compound, space group, case, theory, remark, result
intermetallic Pd6NiCu, P4/mmm, "iron-for-nickel substitution, 1 in 4", PBEsol, -, D(E) averaged from about 0.4 eV below to about 0.4 eV above EF 1.272 states/eV per atom; spin polarisation near the Fermi level -22.60 %; M_tot per cell 8.301 μB; highest spin magnetic moment among all atomic sites 3.308 μB
Nb2PdTeSe5, Cm, -, HISS, -, D(E) averaged from about 0.4 eV below to about 0.4 eV above EF 0.112 states/eV per atom
bismuth telluride BiTe2, C2/m, "two-dimensional crystal, 1 layer", MACE-MPA-0+D3(BJ) (machine-learned potential), -, formation energy per atom 0.09 eV atom⁻¹
intermetallic Ir8In, I4/mmm, -, PBEsol, -, average volume per atom 14.6 Å3/atom
LuY2Fe9, R-3m, -, PBEsol+DMFT, -, largest local d moment surviving at long times in the paramagnet 1.641 μB; max. d-shell μ_inst 2.311 μB; quasi-particle mass in units of the bare band mass 3.451
SrGe2O5, P-1, "neutral Sr vacancy, 48-atom cell, from the pure elements", PBEsol, -, E_f 10.11 eV
barium titanium oxide BaTiO3, C2221, "iron-for-titanium substitution (site 1 of 2), 1 in 6", PBEsol+SOC, -, M_tot per cell 2.003 μB; highest spin magnetic moment among all atomic sites 1.684 μB; maximum absolute local orbital moment 0.075 μB
ZrTaO4, P-1, "V substituting for Zr, 1 in 6", PBEsol, -, D(E) averaged from about 0.4 eV below to about 0.4 eV above EF 0.408 states/eV per atom; spin polarisation near the Fermi level 1.02 %; highest spin magnetic moment among all atomic sites 1.915 μB
Ti6AlAs2, P31m, "neutral As vacancy, 27-atom cell, from the pure elements", r2SCAN, -, E_f 4.58 eV
intermetallic Pt2Al3, P-3m1, -, vdW-DF-cx, -, calculated VBM–CBM gap 0.00 eV
(001) LaSbO4 surface, C2/c, 10.2 Å film, r2SCAN+D4, -, calculated minimum direct energy gap 2.656 eV
Mg2Au3Ag3, Immm, "(100) surface, 9.6 Å film", HSE06, -, calculated VBM–CBM gap 0.00 eV
(100) B5As3Sb2 surface, C2, 7.8 Å film, r2SCAN, -, specific surface energy 1.62 J m⁻²
cesium iridium rhodium bromide Cs4IrRhBr10, I4/mmm, -, BEEF-vdW, -, D(E) averaged from about 0.4 eV below to about 0.4 eV above EF 0.755 states/eV per atom; spin polarisation near the Fermi level -19.20 %; highest spin magnetic moment among all atomic sites 0.400 μB
Y3GeTe2, Immm, "neutral vacant yttrium site (site 1 of 2), 30-atom cell, from the pure elements", PBEsol, -, E_f 2.79 eV
ZnSrSbF, P4/nmm, -, r2SCAN, -, calculated HOMO-LUMO energy gap ΔEHL 0.169 eV
barium selenide BaSe3, Cmcm, -, vdW-DF3-opt1, doubtful: it includes the strain energy of another functional's geometry, formation energy per atom -1.01 eV atom⁻¹
In2S3, R-3c, "(10-10) surface, 7.6 Å film", HSE06, -, EA 4.54 eV
tantalum niobium tungsten carbide Ta3Nb3W2C4, P3m1, "neutral vacant tantalum site (site 2 of 3), 48-atom cell, from the pure elements", MACE-MPA-0 (machine-learned potential), -, E_f 3.84 eV
YCu4As2, P42/mnm, -, PBEsol, -, formation energy per atom -0.46 eV atom⁻¹
intermetallic Pt2Cu, Pnma, -, N12, -, D(E) averaged from about 0.4 eV below to about 0.4 eV above EF 0.849 states/eV per atom
indium gallium arsenide In3Ga4As7, R3, "neutral vacant indium site, 28-atom cell, from the pure elements", optB88-vdW, doubtful: it includes the strain energy of another functional's geometry, E_f 2.50 eV
Fe2CdCaGe4O12, C2, -, PBEsol, -, average volume per atom 11.9 Å3/atom
(010) Ga3InPAs3 surface, P1, 8.1 Å film, r2SCAN, -, ionization energy 5.27 eV
gold indium antimonide Au3InSb2, I4/mmm, "(110) slab, 8.4 Å film", SOGGA, doubtful, D(E) averaged from about 0.2 eV below to about 0.2 eV above EF 0.428 states/eV per atom
calcium nickel indium silicide Ca2Ni4InSi3, P-4m2, "neutral silicon on the nickel site (site 3 of 3), 30-atom cell", r2SCAN, -, D(E) averaged from about 0.4 eV below to about 0.4 eV above EF 0.502 states/eV per atom
calcium copper platinum oxide CaCuPtO4, Imma, -, LDA+U, -, highest spin magnetic moment among all atomic sites 0.624 μB
intermetallic Sr6ZnIn, C2/m, "potassium-for-strontium substitution (12-fold site), 1 in 24", r2SCAN, -, D(E) averaged from about 0.4 eV below to about 0.4 eV above EF 0.868 states/eV per atom
lithium yttrium copper phosphide LiYCu2P2, P-3m1, "(10-10) slab, 3.4 Å film", HISS, -, ionization energy 4.07 eV
intermetallic PtPdCu6, P4/mmm, "neutral vacant palladium site, 32-atom cell, from the pure elements", HSE06, doubtful: it includes the strain energy of another functional's geometry, E_f 1.85 eV
magnesium vanadium chloride MgV2Cl6, C2/m, "two-dimensional crystal, 2 layers", HSE12, not the ground state, me* 0.84 m₀
lanthanum chromium sulfide LaCrS3, Pnma, "(010) slab, 5.7 Å film", HSEsol, -, ionization energy 5.90 eV